Computed values

- unsupported ultrathin film of rutile-phase TiO2 (P42/mnm) consisting of 4 cation planes parallel to (110), 2×1 slab, coverage of 2 NH3 per 38 Å² on each face: LDA on r²SCAN+rVV10 geometries (remark: not checked against measurements; these methods wrongly put other TiO2 phases below rutile) excess energy over bulk rutile (space group P42/mnm) and isolated NH3 at 0 K -46.6 meV per cation